Calculated properties

According to RPA@r²SCAN, LaO2 in Fm-3m (remark: doubtful: a missing or small moment may come from starting with too little spin, or none) has an energy relative to the C2/m structure of 332.6 meV/atom.
At the PET-MAD-S 1.6 (machine-learned potential) level, 1T-NbTe2 (remark: doubtful: it includes the strain energy of another functional's geometry) shows an energy relative to the C2/m structure of 21.08 meV/atom.
According to rigid-ion Morse (force field), fluorite-type GeO2 has an energy relative to the C2/m structure of 641.4 meV/atom.
At the revTPSS level, CaCu2Sn2 in P4/nmm (remark: doubtful: it includes the strain energy of another functional's geometry) shows an energy relative to the C2/m structure of 35.85 meV/atom.
At the rigid-ion Morse (force field) level, MgZnO2 in P3m1 shows an energy relative to the C2/m structure of 95.37 meV/atom.
At the DFT-HSE06 level, CuS in P6_3mc (remark: doubtful: it includes the strain energy of another functional's geometry) shows an energy relative to the C2/m structure of 39.18 meV/atom.
At the DFT-PBEsol level, perovskite LuGaO3 shows an energy relative to the C2/m structure of -112.0 meV/atom.
At the PET-OMat-S (machine-learned potential) level, NbAs2 in Pa-3 shows an energy relative to the C2/m structure of 637.5 meV/atom.
At the DFT (LDA) level, AsSb in P2_1/m (remark: doubtful: it includes the strain energy of another functional's geometry) shows an energy relative to the C2/m structure of 119.4 meV/atom.
At the PBEsol+D3 level, C in Fd-3m (remark: doubtful: it includes the strain energy of another functional's geometry) shows an energy relative to the C2/m structure of -229.6 meV/atom.
According to PBE0, fluorite-type SiO2 (remark: doubtful: it includes the strain energy of another functional's geometry) has an energy relative to the C2/m structure of 1160 meV/atom.
According to DFT-r2SCAN, InSb-I has an energy relative to the C2/m structure of -378.1 meV/atom.